DFT results

According to hybrid DFT (HSE06), the arsenic diffusion hop along Si³⁺-O-Si³⁺ bridge 21 (∠Si-O-Si = 146°) of a rough SiO$_2$/Si(001) interface has a formation energy referenced to the atom in crystalline Si of 4.42 eV, a final-state energy relative to the initial state of the hop of -0.570 eV and a migration barrier E$_m$ of 0 eV. At the HSE06 (VASP, on a learned potential's structure, mesh: 2) level, silicon diffusion via Si⁰-Si²⁺-O at the model A SiO$_2$/Si(001) interface (entry 7, Si-Si bond length 2.40 Å, Si-O-Si bond angle 136°) shows a formation energy referenced to the atom in crystalline Si of 3.31 eV.